r2SCAN+rVV10 gives the hexagonal Ba-Ag-Zn compound BaAg$_3$Zn$_2$(21-31) surface (space group P6/mmm) a specific surface energy of 1.0 J/m².
r2SCAN+rVV10 gives the (01-15) surface of LiNbO3-type ZnSnO3 (space group R3c) (remark: may be polar) a specific surface energy of 1.9 J/m².